DFT-PBE predicts that orthorhombic Be3CdO4 [Amm2] has an E_form of -2.05 eV per atom.
DFT-r2SCAN gives cubic PbHfO3 [Pm-3m] (started as Pmmm) an E_form of -2.85 eV per atom.
DFT (LDA) predicts that monoclinic ordered ReS0.75Se0.75Te0.5 [Pm] (remark: doubtful: it includes the strain energy of another functional's geometry) has an E_form of -0.21 eV per atom.
DFT-PBE gives monoclinic Fe3Ni2 [C2/m] an E_form of 0.01 eV per atom.
PBE+rVV10L predicts that trigonal WSSe [P-3m1] has an E_form of -0.71 eV per atom.
DFT-PBE gives monoclinic C3Si5 [Pm] an E_form of 0.25 eV per atom.
DFT-PBE gives tetragonal TaNb2AsO10 [P4mm] (remark: doubtful: it includes the strain energy of another functional's geometry) an E_form of -2.09 eV per atom.
r2SCAN+rVV10 gives monoclinic HfZrSiTa [Pm] (remark: doubtful: it includes the strain energy of another functional's geometry) an E_form of -0.26 eV per atom.
LAK predicts that H3AlS3 [P212121] (remark: doubtful: it includes the strain energy of another functional's geometry) has an E_form of -0.54 eV per atom.
DFT-PBEsol gives rhombohedral Hf6ZrC7 [R-3m] an E_form of -1.06 eV per atom.
DFT-PBE gives TiTaN2 [P4/mmm] an E_form of -1.34 eV per atom.
revTPSS predicts that cubic Sn4GeC3 [P-43m] (remark: doubtful: it includes the strain energy of another functional's geometry) has an E_form of 0.69 eV per atom.